When HfTa2N (P4/nmm) is calculated with r²SCAN, the average atomic basin volume of hafnium from Bader analysis is 12.4 Å3, the average atomic basin volume of tantalum from Bader analysis is 18.0 Å3 and the average atomic basin volume of nitrogen from Bader analysis is 12.0 Å3.